Within DFT (r2SCAN), yttrium rhodium germanide (Y$_4$Rh$_7$Ge$_6$) (No. 65) is found to have a K$_0$ of 141 GPa.

Within r2SCAN+U, magnesium nickel zirconium oxide (MgNiZrO$_4$) (No. 51) is found to have an atomic volume of 11.5 Å³/atom.

Within DFT (r2SCAN), rubidium cerium mercury oxide (RbCeHgO$_3$) (No. 12) is found to have a volumetric mass density of 6.26 g cm⁻³, a ΔE vs. competing phases of 117 meV per atom and an atomisation energy per atom of 4.51 eV/atom.

magnesium beryllium selenide (MgBeSe$_2$) (No. 31) was studied in r2SCAN+rVV10, where its E$_f$ equals -1.17 eV/atom.